Calculated properties

crystal  symmetry  system  theory  remark  result  experiment
(010) orthorhombic Al2InGaTe3Se surface  Immm  5.8 Å thick film  LDA  -  density of states within about 0.2 eV of the Fermi level 0.396 states/eV per atom  -
GaAl2Sb2As  Imm2  (100) surface, 10.7 Å film  PBE+D3  doubtful: it includes the strain energy of another functional's geometry  surface energy 0.7 J/m2  -
(11-20) rhombohedral BeGePAs surface  R3m  5.6 Å thick film  PBEsol  -  surface energy 0.9 J/m2  -
ThCr2Si2-type BaPd2As2  I4/mmm  Sr substituting for Ba, 1 in 5  r2SCAN  -  substitution energy 0.0 eV  -
CdO  Fm-3m  (001) surface, 7.0 Å film  revPBE+D3(BJ)  -  calculated band gap 0.0 eV  CdO (Fm-3m): optical gap = 2.3 eV (undoped)
(0001) 2H-Au surface  -  17.1 Å thick film  r2SCAN  -  density of states within about 0.2 eV of the Fermi level 0.298 states/eV per atom  -
AlSb  F-43m  neutral Al vacancy, 54-atom cell, Sb-rich  r2SCAN  doubtful: it includes the strain energy of another functional's geometry  formation energy 2.4 eV  -
orthorhombic NiAsP  Pca2_1  neutral V(P), supercell size: 24 atoms  r2SCAN  -  density of states within about 0.4 eV of the Fermi level 0.243 states/eV per atom  -